Simulation summary

Calculations on Lu3Sc3Al2N [Fmm2] with DFT-PBEsol yield a unit-cell parameter a of 8.889 Å, a b-axis lattice constant of 9.080 Å, a unit cell dimension c of 8.996 Å, a D_calc of 6.657 g/cm³ and a mean nearest-neighbour distance of 2.416 Å.